Compound	Symmetry	System	Functional	Remark	Result
Hf4TiVN4	Cm	-	BEEF-vdW	-	DOS near E_F (about ±0.4 eV) 0.478 states/eV per atom
Co3Cu3S8	R-3m	neutral cobalt vacancy, 28-atom cell, from the pure elements	HSE06	doubtful: it includes the strain energy of another functional's geometry	energy of formation 3.30 eV
Au6InSb	P-6m2	-	HSE06	-	theoretical electronic band gap 0.00 eV
Ti6Ga2C	P-62m	niobium substituting for titanium (14-fold site), 1 in 18	HSE12s	-	DOS near E_F (about ±0.4 eV) 0.475 states/eV per atom
Ca2MgZn4Al3	C222	germanium substituting for aluminum (5-fold site), 1 in 9	PBEsol	-	substitution energy -0.58 eV
HfTa3C4	Cmmm	-	r2SCAN-L	-	DOS near E_F (about ±0.4 eV) 0.294 states/eV per atom
SrAsH	R3m	neutral strontium vacancy, 36-atom cell, from the pure elements	PBEsol	-	energy of formation 4.86 eV
TaFe2Pb3O9	P-3m1	neutral lead vacancy (site 2 of 2), 30-atom cell	r²SCAN	doubtful	spin polarization near E_F 25.28 %
Co3NiSi2	Pmn21	iron substituting for cobalt (site 2 of 3), 1 in 12	r²SCAN	-	cell parameter a 3.705 Å; lattice constant b 4.871 Å; unit-cell edge length c 7.032 Å; mean distance between the dopant and its 13 nearest neighbours 2.529 Å; volume change per atom 0.626 %
Ti6TaAlC4	P-6m2	neutral Ti vacancy (site 2 of 3), 48-atom cell	HSE06	-	DOS near E_F (about ±0.4 eV) 0.321 states/eV per atom
ScAlO3 perovskite	Pnma	C substituting for O (site 1 of 2), 4.17% C	HSE06	-	cell parameter a 5.207 Å; lattice constant b 7.334 Å; unit-cell edge length c 4.925 Å; mean distance between the dopant and its 4 nearest neighbours 2.113 Å; volume change per atom 1.681 %
Bi2Sb4S4Te5	Cm	2D sheet, 2 layers	r2SCAN+D3(BJ)	-	directionally averaged hole effective mass (harmonic mean) 3.493 m_0
NbV5W4	P4/mmm	(110) slab, 4.3 Å film	HSE06	doubtful: it includes the strain energy of another functional's geometry	γ_surf 3.13 J/m²
CdGa4Sb4Se	Cm	arsenic substituting for selenium, 1 in 4	HSE06	-	theoretical max. energy gap near E_F 0.751 eV; theoretical E_LUMO − E_HOMO 0.000 eV
CaTl2Br4	C2/m	-	r2SCAN+SOC	-	electron band mass 0.63 m_0
TaVSe5	Pmn21	-	LDA	doubtful: it includes the strain energy of another functional's geometry	enthalpy of formation -0.28 eV per atom